[rev-vdW-DF2] a 6-atom Rh cluster on α-cristobalite SiO2(101) with 4.9 single silanols per nm², lowest form found, unreacted with the surface (remark: the same calculation in r2SCAN+rVV10 missed its lab check; may include a change of the surface itself; rests on an intact structure that is metastable against reacting with the surface): detachment energy of one atom to an isolated adatom = 2.83 eV, splitting energy into 4-atom + 2-atom adsorbed clusters = 3.89 eV, splitting energy into 3-atom + 3-atom adsorbed clusters = 4.12 eV
[a collision-limit estimate on CCSD(T)//PBE0-D3(BJ)] gas-phase reaction SiMe2(OH)2 → SiMe(OH)2 + Me (remark: not checked against measurements): maximum possible log10 k∞ at 200 °C, k∞ in s⁻¹ = -24.8, maximum possible log10 k∞ at 300 °C, k∞ in s⁻¹ = -17.1, maximum possible log10 k∞ at 400 °C, k∞ in s⁻¹ = -11.8
[HSE06 on r²SCAN geometries] amorphous In-Zn oxide (In:Zn = 1:1), O atom (neighbours Zn at 2.02 Å (which has 4 O), Zn at 2.02 Å (4 O), Zn at 2.06 Å (4 O), In at 2.14 Å (4 O); 2.36 Å from the defect) at an O vacancy (charge +1; the missing O was bonded to 2 In and 2 Zn; nearest metals Zn at 1.9 Å, In at 2.0 Å, In at 2.1 Å, Zn at 2.3 Å and Zn at 3.1 Å) (remark: not checked against measurements; a learned potential made the glass; it may ionize in a larger cell; this form is never the stable one in HSE06): ¹⁷O isotropic hfcc = -58.8 MHz, principal ¹⁷O hyperfine coupling constant of smallest magnitude = -50.3 MHz, intermediate-magnitude principal value of the ¹⁷O hyperfine tensor = -50.3 MHz, principal value of A(¹⁷O) with the largest magnitude = -76.0 MHz
[HSE06 on r²SCAN geometries] InGaZnO4 (amorphous, low density, 5.24 g/cm³), O atom (bonded to 1 In, 1 Ga and 1 Zn; to 2 In, 1 Ga and 1 Zn without the defect; 2.83 Å from the defect) at an O vacancy (charge +2; the missing O was bonded to 1 In, 2 Ga and 1 Zn; nearest metals Ga at 1.9 Å, Ga at 2.0 Å, Zn at 2.1 Å, In at 2.5 Å and Zn at 3.7 Å) (remark: such values missed their lab check; a learned potential made the glass; includes a lasting rearrangement of the glass): ¹⁷O quadrupolar coupling constant C_Q = 4.79 MHz